Formula	System	Method	Remark	Kinetic isotope effect on the reverse rate, hydrogen over deuterium (at 125 °C)	Kinetic isotope effect on the reverse rate, hydrogen over deuterium (at 400 °C)
a Ga dangling bond (backed by two As and one O) near the interface of Al2O3 on cation-terminated In0.5Ga0.5As(001)	0.5 Å into the In0.5Ga0.5As from interface 2, the lower cation-terminated (001) face of In0.5Ga0.5As against Al2O3, total charge 0, reaction: Ga-H + HF → Ga-F + H2	r²SCAN + harmonic transition-state theory	one path at one site in one model; only H's modes are counted, with one too many at the saddle; no tunnelling; not checked against measurements	1.2	1.3
trivalent Si center back-bonded to two Si atoms and one O atom near the Si(001)/SiO₂ interface	1.2 Å into the Si from interface 1, total charge 0, reaction: Si-H + H2O → Si-OH + H2	r²SCAN + harmonic transition-state theory	one path at one site in one model; the products have a lower arrangement; only H's modes are counted; no tunnelling; not checked against measurements	2.6	2.2
oxygen monovacancy in the near-interface region of HfO₂/SiO₂ on (001) Si₀.₇₅Ge₀.₂₅ under Si-matched in-plane strain	1.2 Å into the amorphous SiO2 from interface 1, the upper (001) face of Si0.75Ge0.25 against SiO2, total charge +1, reaction: among the atoms of Si-H-Si, a step that breaks Si-H and forms O-H	r²SCAN + harmonic transition-state theory	one path at one site in one model; a more direct path may be much lower; the products have a lower arrangement; only H's modes are counted; no tunnelling; not checked against measurements	5.0	2.7
an N dangling bond (backed by three Ga) near the interface of HfO2 on GaN(0001)	1.1 Å into the GaN from interface 2, the N face, (000-1), of GaN against HfO2, total charge 0, reaction: N• + H2 → N-H + H	r²SCAN + harmonic transition-state theory	one path at one site in one model; the released atom ends up bonded, not free; only H's modes are counted; no tunnelling; not checked against measurements	2.3	1.8